Computed values

Calculations on B2NP [R3m] (-2% (0001) biaxial strain) with LDA yield an energy relative to the unstrained structure of 11.60 meV/atom and a mean biaxial stress (tension positive) of -11.13 GPa.
With GGA-PBE, we obtain for Pb2GeSi5 [Cmm2] (uniaxially strained by +1.6% along [001]) an energy relative to the unstrained structure of 1.436 meV/atom and a σ_uniaxial (tensile > 0) of 1.147 GPa.
Calculations on LuGe2 [Cmmm] (-1% (100) biaxial strain) with SevenNet-l3i5 (machine-learned potential) (remark: doubtful: it relaxed to a cell whose proportions differ from the given one's by over 8%) yield an energy relative to the unstrained structure of 1.305 meV/atom and a mean biaxial stress (tension positive) of -1.040 GPa.
With SevenNet-0 (machine-learned potential), we obtain for wurtzite CdTe [P63mc] (+0.5% biaxial strain in the (0001) plane) an energy relative to the unstrained structure of 0.318 meV/atom and a mean biaxial stress (tension positive) of 0.279 GPa.
With GGA-PBE, we obtain for 4H-SiC [P63mc] (+1.2% shear strain between [11-20] and [1-100]) an energy relative to the unstrained structure of 0.915 meV/atom and a shear stress of 2.346 GPa.
Calculations on Sr3NbTi2O9 [P4/mmm] (-1.5% (001) biaxial strain) with MACE-MPA-0 (machine-learned potential) yield an energy relative to the unstrained structure of 6.842 meV/atom and a mean biaxial stress (tension positive) of -5.931 GPa.
With SevenNet-0 (machine-learned potential), we obtain for Sr3HfTi2O9 [P4/mmm] (-1.2% uniaxial strain along [001]) an energy relative to the unstrained structure of 1.634 meV/atom and a σ_uniaxial (tensile > 0) of -3.435 GPa.
Calculations on La2GaAl2As [Imm2] (+1.6% (001) biaxial strain) with PET-OMat-S (machine-learned potential) yield an energy relative to the unstrained structure of 4.018 meV/atom and a mean biaxial stress (tension positive) of 1.597 GPa.
Calculations on Sn3Ge3As8 [R3] (uniaxially strained by -2% along [0001]) with GGA-PBE yield an energy relative to the unstrained structure of 2.210 meV/atom and a σ_uniaxial (tensile > 0) of -1.327 GPa.
Calculations on Fe2CoNi [P4/mmm] (-0.5% (001) biaxial strain) with MEAM (force field) yield an energy relative to the unstrained structure of 0.182 meV/atom and a mean biaxial stress (tension positive) of -0.496 GPa.
Calculations on Hf2ZrNbO8 [Amm2] ([001], [010] shear strain component = +3%) with PET-OMat-S (machine-learned potential) yield an energy relative to the unstrained structure of 0.795 meV/atom and a shear stress of 0.656 GPa.
With SevenNet-0 (machine-learned potential), we obtain for MoP [P-6m2] (+1% (0001) biaxial strain) an energy relative to the unstrained structure of 1.877 meV/atom and a mean biaxial stress (tension positive) of 2.086 GPa.
Calculations on fluorite-type CoSi2 [Fm-3m] (+1% uniaxial strain along [111]) with PET-OMAD-S (machine-learned potential) yield an energy relative to the unstrained structure of 0.898 meV/atom and a σ_uniaxial (tensile > 0) of 2.416 GPa.
With SevenNet-l3i5 (machine-learned potential), we obtain for Al2TaNbO8 [Cm] (-1.2% biaxial strain in the (010) plane) an energy relative to the unstrained structure of 3.827 meV/atom and a mean biaxial stress (tension positive) of -4.283 GPa.
With rigid-ion Morse (force field), we obtain for SnGeSi2O8 [Pm] (-1.5% (100) biaxial strain) an energy relative to the unstrained structure of 6.349 meV/atom and a mean biaxial stress (tension positive) of -7.278 GPa.
Calculations on Fe5Co4Pt2Ni3 [P4mm] (uniaxially strained by +3% along [001]) with EAM (force field) yield an energy relative to the unstrained structure of 2.470 meV/atom and a σ_uniaxial (tensile > 0) of 2.284 GPa.